{"compound": "Mn-substituted 4H-SiC (P63mc, 2.78% of Si atoms replaced, dopant density 1.3×10²¹ cm⁻³)", "system": "periodic array of neutral dopants, site beside 4 C (quasi-cubic), at the undoped r2SCAN lattice, site symmetry 3m, no spin-orbit coupling", "method": "DFT (r2SCAN)", "remark": "not checked against measurements; another form is close in energy, and other methods may prefer it", "band center of the minority-spin Mn d impurity band in the conduction band relative to E_VBM [eV]": 2.80, "lower band edge of the minority-spin Mn d states inside the conduction band, above E_V [eV]": 2.41, "E_top(Mn d, minority spin, in CB) − E_VBM [eV]": 3.15, "occupied fraction of the Mn d-derived minority-spin level inside the conduction band [%]": 0.0, "on-site Mn contribution to the minority-channel Mn d state in the conduction band [%]": 73}
{"compound": "a-InGaZnO (In:Ga:Zn = 1:1:2)", "system": "O atom (bonded to 1 In, 1 Ga and 2 Zn; 3.43 Å from the defect) at interstitial H (charge -1; as a hydroxyl; nearest metals Zn at 2.5 Å, Zn at 2.5 Å, Zn at 2.7 Å, Ga at 2.8 Å and In at 3.1 Å)", "method": "DFT (r2SCAN)", "remark": "such values missed their lab check; a learned potential made the glass; it may ionize in a larger cell; metals trap two of the electrons, and in HSE06 such forms are almost never as stable as charge +1; includes a lasting rearrangement of the glass", "¹⁷O C_Q [MHz]": 2.74, "asymmetry parameter of the nuclear quadrupole interaction": 0.31}
{"compound": "cubic ZnS", "system": "substitutional chlorine impurity at the sulfur site paired with a substitutional silver impurity at the zinc site (Cl_S–Ag_Zn), charge 0, atom: Ag with 3 S at 2.44 Å and 1 Cl at 2.83 Å, part of the defect", "method": "PBEsol ΔSCF on r2SCAN geometries", "remark": "such values missed their lab check, which had only other elements", "Ag 3d binding energy minus that of silver substituting for zinc in charge state -1 [eV]": 0.65}
{"compound": "C", "space_group": "Fd-3m", "system": "Si on C's site next to interstitial C, charge +1, spin 1/2, about Cs symmetry, nucleus: C with 4 C at 1.36 to 1.54 Å, 2.31 Å from the atom with the most spin", "method": "PBEsol on HSE06 geometries", "¹³C isotropic hyperfine parameter a_iso [MHz]": 34.5, "dipolar ¹³C hyperfine coupling constant T (A∥ = a_iso + 2T) [MHz]": 2.91, "Voronoi spin population of the atom [electrons]": 0.019}
{"compound": "β-Si3N4(0001) surface terminated with 6.0 NH2 and 6.0 NH per nm²", "system": "band of the Si-N stretch of NH bonded to Hf and Si (mixed with the twist of NH2 bonded to Hf and Si; one mode per cell) at the reacting site after the step N-H* + N-Hf(NH2)3* → (N)2Hf(NH2)2* + NH3 (earlier: HfCl4 binds at N-H and loses Cl as HCl, then NH3 replaces the grafted group's Cl with NH2, releasing HCl (three times)), 1.5 nm² cell", "method": "DFT (PBEsol)", "remark": "not checked against measurements; the product may have lower forms; rough, from few k-points", "in-plane infrared intensity I_x + I_y per cell [km/mol]": 170}
{"compound": "4H-SiC", "space_group": "P6_3mc", "system": "substitutional vanadium impurity at the silicon site paired with a substitutional gallium impurity at the silicon site, 4H polytype, charge -1, spin 1/2, on the hexagonal site of Si and the quasi-cubic site of Si, about Cs symmetry, nucleus: V with 4 C at 1.92 to 1.98 Å, part of the defect and with the most spin", "method": "PBEsol on HSE06 geometries", "remark": "not checked against measurements", "⁵¹V nuclear quadrupole coupling constant (NQCC) [MHz]": -4.33}
{"compound": "amorphous In-Ga oxide (In:Ga = 1:5)", "system": "O atom (bonded to 3 Ga; 2.98 Å from the defect) at an O vacancy holding two H (charge +2; as one H on metal and a hydroxyl; the missing O was bonded to 1 In and 2 Ga; nearest metals Ga at 1.8 Å, Ga at 1.9 Å, In at 2.5 Å, Ga at 3.2 Å and Ga at 3.6 Å)", "method": "DFT (r2SCAN)", "remark": "not checked against measurements; a learned potential made the glass; without the cell's charged background, about 0.2 eV higher per unit of positive charge; with the core hole its sign may differ", "initial-state ΔBE(O 1s) vs. the O mean in the defect-free film [eV]": -0.15, "initial-state contribution to the O 1s binding energy shift, referenced to the same atom with no defect present [eV]": 0.30}
{"compound": "rutile GeO2", "system": "substitutional aluminum impurity at the germanium site (Al_Ge), charge -1", "method": "r2SCAN + T-matrix", "remark": "not checked against measurements; the defect's scattering is probably a little low; a charged defect's resonance can depend on the cell's size", "frequency of the lowest phonon-scattering resonance, sharp or broad, determined from scattering phase shifts [THz]": 6.5}
{"compound": "MoC", "space_group": "P-6m2", "system": "titanium diffusion via vacancies, on Mo's site, paired with a vacancy of Mo", "method": "PBEsol on r2SCAN geometries", "remark": "not checked against measurements; activation energies built on it missed their lab check", "E_m in the (001) plane [eV]": 3.14, "upper bound on the migration barrier for three-dimensional diffusion [eV]": 3.42, "E_saddle,max (solute hops) − E_min (solute–vacancy pair) [eV]": 1.84}
{"compound": "In-Zn-O in the amorphous phase (In:Zn at. ratio 2:1)", "system": "O atom (bonded to 4 In; 2.37 Å from the defect) at an O vacancy holding one H (charge +1; as H on metal; the missing O was bonded to 4 In and 1 Zn; nearest metals Zn at 2.1 Å, In at 2.3 Å, In at 2.3 Å, In at 2.5 Å and In at 2.7 Å)", "method": "DFT (r2SCAN)", "remark": "such values missed their lab check; a learned potential made the glass", "¹⁷O C_Q [MHz]": 3.28, "asymmetry parameter of the nuclear quadrupole interaction": 0.56}
{"compound": "M-phase (P21/c) HfO2 (111) film with 6 layers of metal ions and vacuum on both sides", "system": "bare, doped with 2 Al for Hf and 1 O vacancy per 49 Å² cell, dopants in the outermost cation layer", "method": "r2SCAN+rVV10", "remark": "not checked against measurements; the k-mesh can miss a band edge", "ionisation energy at the face closer to the dopants [eV]": 7.31, "ionization energy at the surface far from the dopants [eV]": 7.06, "EA (surface nearest the dopants) [eV]": 2.92, "electron affinity (EA) at the face farther from the dopants [eV]": 2.67, "calculated energy gap (counting any surface states) [eV]": 4.39}
{"compound": "rhombohedral YOF", "system": "nickel interstitial defect (Ni_i)", "method": "r2SCAN with HSE06 band edges", "remark": "a lower state may be missing; such peaks were too low in GaN", "luminescence band maximum for radiative capture of an electron by the defect with charge +2 [eV]": 2.30}
{"compound": "amorphous In-Ga oxide (In:Ga = 1:1)", "system": "Ga atom (bonded to 5 O; 2.91 Å from the defect) at interstitial H (charge -1; as a hydroxyl; nearest metals Ga at 2.5 Å, In at 2.5 Å, In at 2.7 Å, In at 2.7 Å and In at 2.8 Å)", "method": "LAK on r2SCAN geometries", "remark": "such values missed their lab check; a learned potential made the glass; it may ionize in a larger cell; metals trap two of the electrons, and in HSE06 such forms are almost never as stable as charge +1; includes a lasting rearrangement of the glass", "⁷¹Ga quadrupole coupling constant (C_Q) [MHz]": -15.9}
{"compound": "gas-phase abstraction Cu(N,N'-diisopropylacetamidinate) + NH2 → Cu(CH3CH(CH2)NC(CH3)NCH(CH3)CH3) + NH3", "system": "iPr-amd: N,N'-diisopropylacetamidinate", "method": "transition-state theory with Eckart tunneling on ωB97M-V//ωB97X-D3(BJ)", "remark": "not checked against measurements; overstated, as the saddle lies below the reactants; the pair may be trapped as a complex", "log10 of the per-collision reaction probability at 100 °C in the high-pressure limit": 0.0, "log10 of the per-collision reaction probability at 200 °C in the high-pressure limit": -0.3, "log10 of the per-collision reaction probability at 300 °C in the high-pressure limit": -0.8, "log10 of the per-collision reaction probability at 400 °C in the high-pressure limit": -1.3}
{"compound": "cubic Y2O3", "space_group": "Ia-3", "system": "Al on Y's site next to Ge on Y's site, charge -1, C1 symmetry, atom: the defect's Al, with 4 O as neighbours", "method": "DFT (r2SCAN)", "single-atom spring constant k_max along the stiffest direction with all other atoms clamped [eV/Å²]": 22.4, "self-force constant along the middle principal axis with the rest of the lattice frozen [eV/Å²]": 18.8, "minimum principal value of the onsite force-constant tensor Φ_ii (all other atoms clamped) [eV/Å²]": 16.6}
{"compound": "P substituting for Si at the coincidence interface of Pnma NiSi(010) with Ta-terminated WC-type TaN(0001)", "system": "most stable site, one solute atom per 1.42 nm², matched at 5:19 surface cells, rotated by 7.4°, TaN strained by 3.5% and -3%", "method": "DFT (r2SCAN)", "remark": "an idealized interface, with no sites tried inside the TaN", "shortest P-Ni distance from the solute [Å]": 2.17, "shortest P-Ta distance from the solute [Å]": 2.51, "shortest P-Si distance from the solute [Å]": 2.82, "Bader charge of the P solute [e]": -0.79, "Voronoi volume of the P solute [Å3]": 12.5}
{"compound": "gas-phase ion-pair formation e⁻ + GaCl(NMe2) → GaCl⁻ + NMe2⁺ (rearranged) + e⁻", "method": "PBE0-D3(BJ)//ωB97X-D3(BJ)", "remark": "not checked against measurements", "reaction threshold energy from thermochemistry at 0 K [eV]": 6.43}
{"compound": "Si40O40N18C10H14 model of amorphous SiOCN with 11 at.% hydrogen", "system": "reaction Si-O + HCl → Si-Cl + H-O of one molecule with one Si-O bond, lowest found in a search over such bonds", "method": "rev-vdW-DF2 on r2SCAN+rVV10 geometries", "remark": "barely checked against measurements; the glass is a bond-switching model; probably about 0.2 eV too low, to judge by coupled cluster on molecules", "E(TS) − E(free molecule) − E(empty glass) [eV]": 0.38}
{"compound": "otherwise unpassivated GaN(10-10) surface", "system": "reaction H2O(g) + H* → OH* + H2(g) (exchange with a surface group; the molecule's H atom bonds to the surface group's H atom, and the rest of the molecule stays on the surface) at a surface Ga atom, 1.32 nm² cell", "method": "r2SCAN+rVV10", "remark": "not checked against measurements", "overall reaction energy, from separated reactants to separated products [eV]": -0.57}
{"compound": "Ir(EtCp)(cod) adsorbed on Ir(211) precovered with 7.7 CO per nm²", "system": "1.82 nm² cell, cod: 1,5-cyclooctadiene", "method": "rev-vdW-DF2", "smallest bond length between C of the adsorbate and Ir of the surface [Å]": 2.16, "longest C-C bond length in the adsorbate [Å]": 1.54, "longest iridium-carbon bond length in the adsorbate [Å]": 2.44}
{"compound": "ordered GeSe0.25S0.75", "space_group": "P-1", "system": "carbon interstitial defect (C_i), an ordered alloy", "method": "r2SCAN+rVV10 with HSE06 band edges", "remark": "a lower state may be missing; a charge may not be stable", "highest thermodynamically stable charge state [e]": 2}
{"compound": "reaction Ti(CH3)2Cp2(g) + 31/3 SiH2Cl2(g) → TiSi2(s) + 25/3 SiCl2(g) + 6 C2H4(g) + 13/3 H2(g) + 4 HCl(g)", "method": "ωB97M-V with measured sublimation enthalpies and rev-vdW-DF2's formation energy of the solid", "remark": "this method missed its lab check", "ΔH_rxn(298 K) [eV]": 15.53}
{"compound": "Zn_Hf point defect close to the interface of amorphous HfO2 on amorphous In3GaZn2O8", "system": "1.7 Å into the amorphous HfO2 from interface 2, at a site bonded to 6 O, Fermi level at the VBM of amorphous In3GaZn2O8, against hcp Zn and hcp Hf", "method": "HISS", "remark": "one site in one model; not converged with the cell's size; a hybrid's energy for a metal is a doubtful reference; not checked against measurements", "formation energy (q = +2) [eV]": 5.72, "formation energy (q = -2) [eV]": 13.84}
{"compound": "gas-phase dissociation Hf(OMe)4(PMe3) → Hf(OMe)4 + PMe3", "method": "B2GP-PLYP-D3(BJ)//ωB97X-D3(BJ)", "remark": "not checked against measurements", "bond dissociation energy at 0 K [eV]": 0.59}